With GGA-PBE, we obtain for hexagonal BaVSe3 (+1.5% biaxial strain in the (0001) plane) a magnetic moment of 0.17 μB per atom.
Calculations on GaAlAs2 (Pmc2_1) with PET-OMat-S (machine-learned potential) yield a mean atomic volume of 23.7 Å³/atom.